{"compound": "Rb3GeS3", "space_group": "C2/m", "method": "r2SCAN+rVV10", "shear modulus μ [GPa]": 13.3, "E-modulus [GPa]": 33.5, "transverse contraction ratio": 0.26, "density ρ [g cm⁻³]": 3.30, "bulk modulus B [GPa]": 22.7, "elastic anisotropy (universal index)": 0.53}
{"compound": "TaMo intermetallic", "space_group": "Cmmm", "method": "r²SCAN", "shear modulus μ [GPa]": 78.2, "E-modulus [GPa]": 211, "transverse contraction ratio": 0.35, "density ρ [g cm⁻³]": 13.8, "bulk modulus B [GPa]": 234, "elastic anisotropy (universal index)": 0.80}
{"compound": "MgBe2N2", "space_group": "P-3m1", "method": "r²SCAN", "shear modulus μ [GPa]": 182, "E-modulus [GPa]": 418, "transverse contraction ratio": 0.15, "density ρ [g cm⁻³]": 3.09, "bulk modulus B [GPa]": 198, "elastic anisotropy (universal index)": 0.21}
{"compound": "calcium aluminum rhodium oxide (Ca2AlRhO5)", "space_group": "Cmc2_1", "method": "r²SCAN", "shear modulus μ [GPa]": 67.3, "E-modulus [GPa]": 171, "transverse contraction ratio": 0.27, "density ρ [g cm⁻³]": 4.70, "bulk modulus B [GPa]": 110, "elastic anisotropy (universal index)": 1.0}
{"compound": "Sc6FeGa2", "space_group": "P-62m", "method": "r²SCAN", "shear modulus μ [GPa]": 42.4, "E-modulus [GPa]": 107, "transverse contraction ratio": 0.26, "density ρ [g cm⁻³]": 4.16, "bulk modulus B [GPa]": 73.1, "elastic anisotropy (universal index)": 0.47}
{"compound": "LiBaPO4", "space_group": "P31c", "method": "r²SCAN", "shear modulus μ [GPa]": 21.8, "E-modulus [GPa]": 59.5, "transverse contraction ratio": 0.36, "density ρ [g cm⁻³]": 4.03, "bulk modulus B [GPa]": 72.9, "elastic anisotropy (universal index)": 6.4}
{"compound": "Pd2Pt4Bi intermetallic", "space_group": "C2/m", "method": "r²SCAN", "shear modulus μ [GPa]": 27.5, "E-modulus [GPa]": 78.7, "transverse contraction ratio": 0.43, "density ρ [g cm⁻³]": 17.3, "bulk modulus B [GPa]": 185, "elastic anisotropy (universal index)": 6.8}
{"compound": "cubic perovskite RbHgF3", "method": "r²SCAN", "shear modulus μ [GPa]": 16.1, "E-modulus [GPa]": 44.4, "transverse contraction ratio": 0.38, "density ρ [g cm⁻³]": 6.09, "bulk modulus B [GPa]": 60.5, "elastic anisotropy (universal index)": 1.9}
{"compound": "ordered inverse spinel Mn2TiO4", "method": "r2SCAN+U", "shear modulus μ [GPa]": 54.9, "E-modulus [GPa]": 147, "transverse contraction ratio": 0.34, "density ρ [g cm⁻³]": 4.51, "bulk modulus B [GPa]": 155, "elastic anisotropy (universal index)": 0.64, "expt.": "density 4.49 g/cm³ (α, slowly cooled)"}
{"compound": "WMoTe2Se2", "space_group": "P-3m1", "method": "r2SCAN+rVV10", "shear modulus μ [GPa]": 33.8, "E-modulus [GPa]": 81.5, "transverse contraction ratio": 0.20, "density ρ [g cm⁻³]": 8.33, "bulk modulus B [GPa]": 36.7, "elastic anisotropy (universal index)": 3.0}
{"compound": "Ta5Ge3B", "space_group": "P63/mcm", "method": "r²SCAN", "shear modulus μ [GPa]": 123, "E-modulus [GPa]": 311, "transverse contraction ratio": 0.26, "density ρ [g cm⁻³]": 13.8, "bulk modulus B [GPa]": 218, "elastic anisotropy (universal index)": 0.02}
{"compound": "cubic CdS", "space_group": "F-43m", "method": "r²SCAN", "shear modulus μ [GPa]": 17.1, "E-modulus [GPa]": 46.8, "transverse contraction ratio": 0.37, "density ρ [g cm⁻³]": 4.72, "bulk modulus B [GPa]": 60.5, "elastic anisotropy (universal index)": 1.4, "expt.": "density 4.83 g/cm³ (cubic, 298 K); CdS (P63mc): Young's modulus 42 GPa; CdS (hexagonal, P63mc): shear modulus 15 GPa (293 K, polycrystal average from single-crystal data), Poisson's ratio 0.38 (polycrystal, 293 K), bulk modulus 61.4 GPa (single crystal, 293 K, Reuss value from single-crystal elastic constants)"}
{"compound": "Pd4Pt intermetallic", "space_group": "R-3m", "method": "r²SCAN", "shear modulus μ [GPa]": 59.0, "E-modulus [GPa]": 161, "transverse contraction ratio": 0.37, "density ρ [g cm⁻³]": 13.7, "bulk modulus B [GPa]": 200, "elastic anisotropy (universal index)": 0.82}
{"compound": "yttrium nickel cobalt oxide (Y2NiCoO6)", "space_group": "P2_1/c", "method": "r2SCAN+U", "shear modulus μ [GPa]": 80.3, "E-modulus [GPa]": 212, "transverse contraction ratio": 0.32, "density ρ [g cm⁻³]": 6.09, "bulk modulus B [GPa]": 192, "elastic anisotropy (universal index)": 0.29}
{"compound": "CaYPd6 intermetallic", "space_group": "P4/mmm", "method": "r²SCAN", "shear modulus μ [GPa]": 39.2, "E-modulus [GPa]": 106, "transverse contraction ratio": 0.35, "density ρ [g cm⁻³]": 9.28, "bulk modulus B [GPa]": 120, "elastic anisotropy (universal index)": 1.7}
{"compound": "Pt2Ag5", "space_group": "C2/m", "method": "r²SCAN", "shear modulus μ [GPa]": 39.9, "E-modulus [GPa]": 109, "transverse contraction ratio": 0.37, "density ρ [g cm⁻³]": 13.3, "bulk modulus B [GPa]": 138, "elastic anisotropy (universal index)": 1.3}
{"compound": "lanthanum yttrium carbide (La2YC6)", "space_group": "C2/m", "method": "r²SCAN", "shear modulus μ [GPa]": 41.2, "E-modulus [GPa]": 109, "transverse contraction ratio": 0.32, "density ρ [g cm⁻³]": 5.06, "bulk modulus B [GPa]": 98.6, "elastic anisotropy (universal index)": 5.8}
{"compound": "Sr5AgZn4 intermetallic", "space_group": "P4/mmm", "method": "r²SCAN", "shear modulus μ [GPa]": 17.7, "E-modulus [GPa]": 44.0, "transverse contraction ratio": 0.25, "density ρ [g cm⁻³]": 4.56, "bulk modulus B [GPa]": 28.7, "elastic anisotropy (universal index)": 0.07}
{"compound": "ZrCuGe", "space_group": "I4/mmm", "method": "r²SCAN", "shear modulus μ [GPa]": 85.9, "E-modulus [GPa]": 214, "transverse contraction ratio": 0.25, "density ρ [g cm⁻³]": 7.71, "bulk modulus B [GPa]": 141, "elastic anisotropy (universal index)": 0.36}
{"compound": "Mg3Sn(CO3)4", "space_group": "R32", "method": "r²SCAN", "shear modulus μ [GPa]": 44.9, "E-modulus [GPa]": 118, "transverse contraction ratio": 0.31, "density ρ [g cm⁻³]": 3.43, "bulk modulus B [GPa]": 100, "elastic anisotropy (universal index)": 1.2}
{"compound": "CrCoPt2", "space_group": "P4/mmm", "method": "r²SCAN", "shear modulus μ [GPa]": 111, "E-modulus [GPa]": 282, "transverse contraction ratio": 0.26, "density ρ [g cm⁻³]": 14.9, "bulk modulus B [GPa]": 198, "elastic anisotropy (universal index)": 0.40}
{"compound": "A15 Ta3Sb", "method": "r²SCAN", "shear modulus μ [GPa]": 91.7, "E-modulus [GPa]": 238, "transverse contraction ratio": 0.30, "density ρ [g cm⁻³]": 15.1, "bulk modulus B [GPa]": 199, "elastic anisotropy (universal index)": 0.64}
{"compound": "palladium indium gallium oxide (PdIn6Ga2O8)", "space_group": "Fm-3m", "method": "r²SCAN", "shear modulus μ [GPa]": 58.3, "E-modulus [GPa]": 153, "transverse contraction ratio": 0.32, "density ρ [g cm⁻³]": 7.04, "bulk modulus B [GPa]": 139, "elastic anisotropy (universal index)": 0.57}
{"compound": "sodium calcium aluminum fluoride (Na2Ca3Al2F14)", "space_group": "I2_13", "method": "r²SCAN", "shear modulus μ [GPa]": 29.2, "E-modulus [GPa]": 75.9, "transverse contraction ratio": 0.30, "density ρ [g cm⁻³]": 3.04, "bulk modulus B [GPa]": 62.4, "elastic anisotropy (universal index)": 0.09, "expt.": "density 2.974 g/cm³ (verneite, from unit cell and empirical formula of natural sample, X-ray density)"}